DFT results

compound, method, interface energy E_int [J m-2]
CoSi2/InAs (100) metal-semiconductor junction, r²SCAN, 1.61